[DFT (r2SCAN)] 2H-SiC in P63mc, started as wurtzite (remark: doubtful: it includes the strain energy of another functional's geometry): energy per atom referenced to form 1 in space group P63mc = 3.82 meV per atom
[DFT (r2SCAN)] 4H-ZnS in P63mc, #186, P63mc configuration 2 prior to optimization: energy per atom referenced to form 1 in space group P63mc = 0.85 meV per atom
[AM05] wurtzite ZnTe, initial structure: wurtzite: energy per atom referenced to form 1 in space group P63mc = 1.69 meV per atom